Computed values

1. Mg<sub>2</sub>Ag<sub>3</sub>In(10-10) slab (space group P-3m1, trigonal), film thickness 16.2 Å: PBEsol E<sub>surf</sub> 0.96 J/m²